At the hybrid DFT (HSE06) level, tetragonal GeSi3C4 (P-4m2) (-3% strain applied along the [001] axis) shows a theoretical band gap of 2.14 eV. At the vdW-DF2 level, tetragonal MoTa5 (P4/mmm) shows a theoretical band gap of 0.00 eV. At the DFT-PBEsol level, Sc2InGaN4 (P3m1) shows a theoretical band gap of 1.41 eV. At the TASK level, monoclinic AlCsS2 (C2/c) (+1.6% strain applied along the [010] axis) shows a theoretical band gap of 5.61 eV. At the hybrid DFT (HSE06) level, Al2MgO4 spinel (-1% isotropic strain within the (110) plane) shows a theoretical band gap of 7.28 eV. According to DFT-PBEsol, ZnCd3O2S2 (C2) has a theoretical band gap of 0.35 eV. According to DFT (r2SCAN), tetragonal SnCd2SiP4 (I-42m) (in the Cd2SnSiAs4 lattice) (remark: doubtful: the gap is so narrow that the bands may be crossed or inverted) has a theoretical band gap of 0.04 eV. At the hybrid DFT (HSE06) level, Mg2Zn3S2Se3 (R3m) shows a theoretical band gap of 2.80 eV.